Calculated properties

G0W0 with spin-orbit coupling gives TaNbO$_{2}$I$_{4}$ (P1) a calculated bandgap energy of 1.77 eV.

HSE06+D3 predicts that HfTaN3 (R-3) has a calculated bandgap energy of 2.82 eV.

G0W0 with spin-orbit coupling gives Hg3GeTe5 (C2221) a calculated bandgap energy of 0.69 eV.

HSE predicts that Ti$_{2}$Ta$_{2}$O$_{9}$ (C2/m) has a calculated bandgap energy of 4.34 eV.

r2SCANh gives ZnTeO$_{3}$ (Pnma) a calculated bandgap energy of 4.41 eV.

r²SCAN predicts that BaMgGe (P4/nmm) has a calculated bandgap energy of 0.00 eV.

HSE gives Zn$_{2}$GaO$_{2}$N (P3m1) a calculated bandgap energy of 2.28 eV.

HSE gives CsLiGa$_{2}$S$_{2}$Cl$_{4}$ (C2/c) a calculated bandgap energy of 4.76 eV.

HSE gives BiScSe$_{3}$ (P2$_{1}$/m) a calculated bandgap energy of 1.54 eV.

G0W0 with spin-orbit coupling predicts that Zn$_{2}$SiSe$_{4}$ (I$\bar{4}$) has a calculated bandgap energy of 3.15 eV.

r²SCAN gives AuBe$_{2}$ (P6$_{3}$/mmc) a calculated bandgap energy of 0.00 eV.

DD-r2SCANH with spin-orbit coupling predicts that BaCdZnP$_{2}$ (P3m1) has a calculated bandgap energy of 1.38 eV.

HSE06+D3 gives NbReSe$_{4}$ (Pmma) a calculated bandgap energy of 0.75 eV.

HSE predicts that CsTl4InAl4Ge5O20 (P-4) has a calculated bandgap energy of 4.77 eV.

When Ag (phase not stated) is measured, the band gap is 0 eV (a metal, no gap). r²SCAN predicts that Ag (C222$_{1}$) has a calculated bandgap energy of 0.00 eV.

r2SCAN+D4 predicts that ZrTaTe$_{6}$ (Pm) has a calculated bandgap energy of 0.00 eV.